DFT results

PBEsol ΔSCF on r2SCAN geometries gives the As_{Ga}–Zn_{Ga} center in cubic GaAs (charge +1, atom: Ga with 4 As at 2.44 to 2.50 Å, 4.1 Å from the defect) (remark: such values missed their lab check, which had only other elements; one k-point can split like atoms by about 0.3 eV) a Ga 2p core-level binding energy shift from the defect-free crystal of 0.32 eV. r2SCAN ΔSCF predicts that a Ga atom (neighbours O at 1.83, 1.85, 1.86 and 1.98 Å; nearest metal Zn at 3.01 Å; 3.7 Å from the defect) at interstitial H (charge +1; as a hydroxyl; nearest metals Ga at 2.4 Å, Zn at 2.4 Å, Ga at 3.0 Å, Zn at 3.1 Å and Zn at 3.5 Å) in gallium zinc oxide (amorphous, 1 Ga per 1 Zn) (remark: not checked against measurements; a learned potential made the glass; without the cell's charged background, about 0.2 eV higher per unit of positive charge) has a core-electron binding energy shift ΔCEBE of Ga 2p from the Ga mean in the defect-free film of 0.27 eV. r2SCAN ΔSCF on HSE06 geometries gives a Ga atom (bonded to 5 O at 1.95 to 2.23 Å and 1 Ga at 2.61 Å; 1.9 Å from the defect's centre; 2.1 Å into the β-Ga2O3 from the interface) at an O vacancy (charge 0; 0.8 Å into the β-Ga2O3 from the interface) in a stack of amorphous Al2O3 on β-Ga2O3(-201) (remark: atoms' shifts narrowly missed their lab check; one small model of the interface; the glass has partly ordered) a Ga 2p BE shift vs. the same atom without the defect of -0.27 eV. HSE06 ΔSCF predicts that a Ga atom (bonded to 3 N at 1.95 to 2.00 Å; 1.9 Å from the defect's centre; 6.1 Å into the GaN from the interface at the Ga face (0001) of GaN) at an N vacancy (charge 0; spin moment 1 μB; 6.2 Å into the GaN from the interface at the N face (000-1) of GaN) in a stack of coherently strained Al₀.₂₅Ga₀.₇₅N on GaN(0001) (remark: atoms' shifts narrowly missed their lab check; one small model of the interface; the alloy is an ordered stand-in; the mean of any spin-split line) has a Ga 2p CLS vs. the mean BE in the defect-free GaN interior of -0.24 eV. HSE06 ΔSCF on r2SCAN geometries gives a Ga atom (with a share of the trapped electrons; neighbours O at 1.83, 1.97 and 2.00 Å; nearest metal Ga at 2.46 Å; 2.41 Å from the defect) at interstitial H (charge -1; as a hydroxyl; nearest metals Zn at 2.4 Å, Ga at 2.4 Å, Ga at 2.4 Å, Zn at 2.5 Å and Ga at 2.6 Å) in gallium zinc oxide (amorphous, 2 Ga per 1 Zn) (remark: not checked against measurements; a learned potential made the glass; metals trap two of the electrons; includes a lasting rearrangement of the glass; without the cell's charged background, about 0.2 eV higher per unit of positive charge) a core-electron binding energy shift ΔCEBE of Ga 2p from the Ga mean in the defect-free film of -0.43 eV. r2SCAN ΔSCF gives a Ga atom (with a share of the trapped electrons; neighbours O at 1.92, 1.93, 2.11 and 2.11 Å; nearest metal Ga at 2.48 Å; 2.54 Å from the defect) at an O vacancy holding one H (charge -1; as H on metal; the missing O was bonded to 1 In and 3 Ga; nearest metals Ga at 1.8 Å, Ga at 2.0 Å, In at 2.5 Å, Ga at 2.5 Å and Ga at 3.1 Å) in amorphous InGaZnO_x (In/Ga/Zn molar ratio 1/4/1) (remark: not checked against measurements; a learned potential made the glass; metals trap two of the electrons, and in HSE06 such forms are almost never as stable as charge +1; without the cell's charged background, about 0.2 eV higher per unit of positive charge) a core-electron binding energy shift ΔCEBE of Ga 2p from the Ga mean in the defect-free film of -0.67 eV. HSE06 ΔSCF on r2SCAN geometries gives a Ga atom (neighbours O at 1.85, 1.90, 2.04, 2.30 and 2.32 Å; H at 1.62 Å; nearest metal In at 2.96 Å; 1.62 Å from the defect) at interstitial H (charge -1; as H on metal; nearest metals Ga at 1.6 Å, In at 2.1 Å, Ga at 2.8 Å, Ga at 2.8 Å and Ga at 2.8 Å) in indium gallium oxide (amorphous, 1 In per 2 Ga) (remark: not checked against measurements; a learned potential made the glass; usually not the lowest form at this charge; without the cell's charged background, about 0.2 eV higher per unit of positive charge) a core-electron binding energy shift ΔCEBE of Ga 2p from the Ga mean in the defect-free film of -0.22 eV. r2SCAN ΔSCF gives the Ga_{Al}–Si_{Al} center in α-Al₂O₃ (R-3c, rhombohedral) (charge +1, atom: Ga with 6 O at 1.88 to 2.18 Å, part of the defect) (remark: such values missed their lab check, which had only other elements) a Ga 2p core-level binding energy shift relative to substitutional Ga on the Al site in charge state 0 of 0.45 eV, an initial-state Ga 2p binding-energy shift with respect to the Ga_Al defect with charge 0 of 0.46 eV and a final-state component of the Ga 2p CLS (vs. Ga_Al with q = 0) of -0.01 eV. PBEsol ΔSCF on HSE06 geometries gives a Ga atom (bonded to 4 O at 1.81 to 1.96 Å; 2.9 Å from the defect's centre; 0.1 Å into the amorphous InGaZn4O7 from the interface) at an O vacancy with added F (charge +1; 0.3 Å into the amorphous Al2O3 from the interface) in a stack of non-crystalline Al₂O₃ layer over a non-crystalline InGaZn₄O₇ underlayer (remark: atoms' shifts narrowly missed their lab check; one small model of the interface) a Ga 2p BE shift vs. the same atom without the defect of 0.43 eV, an initial-state term of ΔE_B(Ga 2p) relative to the same atom in the defect-free model of 0.46 eV and a Ga 2p ΔBE, final-state part (with defect minus without, same atom) of -0.03 eV. HSE06 ΔSCF predicts that a Ga atom (bonded to 3 N at 1.88 to 1.89 Å; 0.0 Å from the defect's centre; 1.1 Å into the Al0.25Ga0.75N from the interface at the metal face (0001) of Al0.25Ga0.75N) at a Ga dangling bond (backed by three N) (charge +1; 1.1 Å into the Al0.25Ga0.75N from the interface at the metal face (0001) of Al0.25Ga0.75N) in a stack of Si₃N₄/Al₀.₂₅Ga₀.₇₅N (polar faces) (remark: atoms' shifts narrowly missed their lab check; one small model of the interface) has a Ga 2p CLS vs. the mean BE in the defect-free Al₀.₂₅Ga₀.₇₅N interior of 1.31 eV. LAK ΔSCF on r2SCAN geometries gives a Ga atom (with a share of the trapped electrons; neighbours O at 1.89, 1.89, 2.02 and 2.16 Å; nearest metal In at 2.72 Å; 1.71 Å from the defect) at an O vacancy holding one H (charge -1; as H on metal; the missing O was bonded to 1 In and 3 Ga; nearest metals In at 1.5 Å, Ga at 1.7 Å, Ga at 2.1 Å, Ga at 2.7 Å and Ga at 3.0 Å) in indium gallium oxide (amorphous, 1 In per 1 Ga) (remark: not checked against measurements; a learned potential made the glass; metals trap two of the electrons, and in HSE06 such forms are almost never as stable as charge +1; includes a lasting rearrangement of the glass; without the cell's charged background, about 0.2 eV higher per unit of positive charge) a core-electron binding energy shift ΔCEBE of Ga 2p from the Ga mean in the defect-free film of -0.51 eV. LAK ΔSCF on r2SCAN geometries predicts that a Ga atom (with a share of the trapped electrons; neighbours O at 1.96, 1.97, 2.00 and 2.05 Å; nearest metal Ga at 2.50 Å; 1.79 Å from the defect) at an O vacancy (charge 0; the missing O was bonded to 3 Ga; nearest metals Ga at 1.4 Å, Ga at 1.8 Å, Ga at 2.2 Å, Ga at 3.4 Å and Ga at 3.4 Å) in indium gallium oxide (amorphous, 1 In per 5 Ga) (remark: not checked against measurements; a learned potential made the glass) has a core-electron binding energy shift ΔCEBE of Ga 2p from the Ga mean in the defect-free film of -0.42 eV. HSE06 ΔSCF on r2SCAN geometries predicts that a Ga atom (with a share of the trapped electrons; neighbours O at 1.85, 1.93 and 2.03 Å; nearest metal Ga at 2.54 Å; 1.59 Å from the defect) at an O vacancy with one H 2.2 Å away (charge -1; as H on metal; the missing O was bonded to 2 Ga and 1 Zn; the metals nearest to the vacant site are Ga at 1.6 Å, Ga at 1.6 Å, Zn at 2.1 Å, Ga at 3.2 Å and Zn at 3.4 Å) in amorphous InGaZnO₄ quenched at 3 K/ps (remark: not checked against measurements; a learned potential made the glass; metals trap two of the electrons, and in HSE06 such forms are almost never as stable as charge +1; without the cell's charged background, about 0.2 eV higher per unit of positive charge) has a core-electron binding energy shift ΔCEBE of Ga 2p from the Ga mean in the defect-free film of -0.20 eV. LAK ΔSCF on r2SCAN geometries predicts that the nearest metal to an H on metal at an O vacancy holding one H (charge -1; with two electrons trapped on metals) in amorphous InGaZnO_x (In/Ga/Zn molar ratio 1/1/4) (remark: not checked against measurements; a learned potential made the glass; without the cell's charged background, about 0.2 eV higher per unit of positive charge; most sites may ionize in a larger cell; some sites include a lasting rearrangement of the glass; most sites are probably less stable than at charge +1) has a Ga 2p binding energy minus its mean value in the defect-free film (averaged over 5 Ga sites) of 0.03 eV, a min. ΔBE(Ga 2p) (5 Ga sites, vs. mean Ga BE of the defect-free film) of -0.26 eV, a XPS binding-energy shift of Ga 2p from the gallium average in the defect-free film (highest value among 5 sites where the probed atom is Ga) of 0.23 eV, a Zn 2p binding energy minus its mean value in the defect-free film (averaged over 16 Zn sites) of 0.14 eV, a min. ΔBE(Zn 2p) (16 Zn sites, vs. mean Zn BE of the defect-free film) of -0.54 eV and a XPS binding-energy shift of Zn 2p from the zinc average in the defect-free film (highest value among 16 sites where the probed atom is Zn) of 0.62 eV. LAK ΔSCF on r2SCAN geometries predicts that a Ga atom (neighbours O at 1.84, 1.86, 1.87 and 1.94 Å; H at 1.89 Å; nearest metal In at 3.02 Å; 1.89 Å from the defect) at interstitial H (charge -1; as H on metal; nearest metals Ga at 1.9 Å, Ga at 2.0 Å, In at 2.0 Å, Zn at 2.6 Å and In at 3.3 Å) in amorphous InGaZnO_x (In/Ga/Zn molar ratio 2/3/1) (remark: not checked against measurements; a learned potential made the glass; usually not the lowest form at this charge; without the cell's charged background, about 0.2 eV higher per unit of positive charge) has a core-electron binding energy shift ΔCEBE of Ga 2p from the Ga mean in the defect-free film of 0.03 eV. PBEsol ΔSCF on HSE06 geometries predicts that a Ga atom (bonded to 2 N at 1.91 to 1.94 Å and 1 Ga at 2.47 Å; 2.5 Å from the defect's centre; 1.4 Å into the GaN from the interface at the Ga face (0001) of GaN) at an N vacancy with added F (charge 0; 0.2 Å into the GaN from the interface at the Ga face (0001) of GaN) in a stack of SiO₂/GaN (polar faces) (remark: atoms' shifts narrowly missed their lab check; one small model of the interface) has a Ga 2p BE shift vs. the same atom without the defect of -0.39 eV, an initial-state term of ΔE_B(Ga 2p) relative to the same atom in the defect-free model of 0.10 eV and a Ga 2p ΔBE, final-state part (with defect minus without, same atom) of -0.49 eV. HSE06 ΔSCF gives a Ga atom (bonded to 3 O at 1.78 to 1.81 Å and 1 F at 1.90 Å; bonded to the added F; 0.9 Å into the amorphous In3GaZn2O8 from the interface) at an O vacancy with added F (charge +1; 1.2 Å into the amorphous In3GaZn2O8 from the interface) in a stack of non-crystalline Al₂O₃ layer over a non-crystalline In₃GaZn₂O₈ underlayer (remark: atoms' shifts narrowly missed their lab check; one small model of the interface) a Ga 2p BE shift vs. the same atom without the defect of 0.92 eV. LAK ΔSCF on r2SCAN geometries gives a Ga atom (neighbours O at 1.82, 1.86, 1.90 and 1.94 Å; nearest metal Ga at 2.94 Å; 2.2 Å from the defect) at an O vacancy (charge +2; the missing O was bonded to 3 Ga; nearest metals Ga at 2.2 Å, Ga at 2.3 Å, Ga at 2.4 Å, Ga at 2.9 Å and Ga at 3.3 Å) in gallium zinc oxide (amorphous, 5 Ga per 1 Zn) (remark: not checked against measurements; a learned potential made the glass; without the cell's charged background, about 0.2 eV higher per unit of positive charge) a core-electron binding energy shift ΔCEBE of Ga 2p from the Ga mean in the defect-free film of 0.50 eV. HSE06 ΔSCF on r2SCAN geometries predicts that a Ga atom (neighbours O at 1.86, 1.87, 1.90 and 1.99 Å; nearest metal Zn at 3.14 Å) in amorphous In-Ga-Zn oxide (In:Ga:Zn = 3:1:1) (defect-free, quenched sample 8) (remark: not checked against measurements; a learned potential made the glass) has a core-electron binding energy shift ΔCEBE of Ga 2p from the Ga mean in the defect-free film of 0.00 eV. r2SCAN ΔSCF gives a Ga atom (neighbours O at 1.86, 1.95, 1.97 and 2.09 Å; H at 1.65 Å; nearest metal Ga at 2.95 Å; 1.65 Å from the defect) at an O vacancy holding one H (charge +1; as H on metal; the missing O was bonded to 3 Ga; nearest metals Ga at 1.9 Å, Ga at 2.1 Å, Ga at 2.1 Å, Ga at 3.0 Å and Ga at 3.2 Å) in amorphous Ga2O3 (remark: not checked against measurements; a learned potential made the glass; without the cell's charged background, about 0.2 eV higher per unit of positive charge) a core-electron binding energy shift ΔCEBE of Ga 2p from the Ga mean in the defect-free film of -0.12 eV. HSE06 ΔSCF on r2SCAN geometries gives a random atom in amorphous InGaZnO_x (In/Ga/Zn molar ratio 5/1/6) (defect-free) (remark: not checked against measurements; a learned potential made the glass) a Ga 2p XPS binding-energy shift from the element's mean in the defect-free film (14-site average) of -0.02 eV, a lowest Ga 2p core-level shift among 14 sites, relative to the mean Ga 2p binding energy of the defect-free film of -0.39 eV, a XPS binding-energy shift of Ga 2p from the gallium average in the defect-free film (highest value among 14 sites) of 0.44 eV, an intersite spread in the chemical shift of the Ga 2p photoelectron binding energy (1σ, 14 sites) of 0.21 eV, an avg. ΔBE(Ga 2p) (9 sites bonded to 4 O, vs. mean Ga BE of the defect-free film) of 0.02 eV and an avg. ΔBE(Ga 2p) (5 sites bonded to 5 O, vs. mean Ga BE of the defect-free film) of -0.09 eV. HSE06 ΔSCF on r2SCAN geometries predicts that a Ga atom (neighbours O at 1.86, 1.86 and 1.88 Å; H at 1.56 Å; nearest metal Ga at 3.04 Å; 1.56 Å from the defect) at an O vacancy with one H 2.8 Å away (charge -1; as H on metal; the missing O was bonded to 2 In and 2 Ga; the metals nearest to the vacant site are In at 1.8 Å, Ga at 1.9 Å, In at 2.2 Å, Ga at 2.5 Å and Ga at 3.6 Å) in indium gallium oxide (amorphous, 2 In per 1 Ga) (remark: not checked against measurements; a learned potential made the glass; metals trap two of the electrons, and in HSE06 such forms are almost never as stable as charge +1; includes a lasting rearrangement of the glass; without the cell's charged background, about 0.2 eV higher per unit of positive charge) has a core-electron binding energy shift ΔCEBE of Ga 2p from the Ga mean in the defect-free film of -0.41 eV. r2SCAN ΔSCF predicts that a Ga atom (neighbours O at 1.86, 1.89, 1.98 and 2.07 Å; H at 1.65 Å; nearest metal Zn at 3.01 Å; 1.65 Å from the defect) at an O vacancy with one H 3.3 Å away (charge -1; as H on metal; the missing O was bonded to 2 Ga and 1 Zn; the metals nearest to the vacant site are In at 1.5 Å, Ga at 1.8 Å, Zn at 2.1 Å, In at 3.2 Å and Ga at 3.3 Å) in amorphous InGaZnO_x (In/Ga/Zn molar ratio 1/2/1) (remark: not checked against measurements; a learned potential made the glass; metals trap two of the electrons, and in HSE06 such forms are almost never as stable as charge +1; without the cell's charged background, about 0.2 eV higher per unit of positive charge) has a core-electron binding energy shift ΔCEBE of Ga 2p from the Ga mean in the defect-free film of -0.20 eV. r2SCAN ΔSCF predicts that a Ga atom (neighbours O at 1.84, 1.86 and 1.87 Å; H at 1.66 Å; nearest metal Zn at 2.71 Å; 1.66 Å from the defect) at an O vacancy holding one H (charge +1; as H on metal; the missing O was bonded to 1 Ga and 2 Zn; nearest metals Ga at 1.7 Å, Zn at 1.9 Å, Zn at 3.3 Å, Zn at 3.3 Å and Ga at 3.3 Å) in gallium zinc oxide (amorphous, 1 Ga per 2 Zn) (remark: not checked against measurements; a learned potential made the glass; without the cell's charged background, about 0.2 eV higher per unit of positive charge) has a core-electron binding energy shift ΔCEBE of Ga 2p from the Ga mean in the defect-free film of 0.65 eV.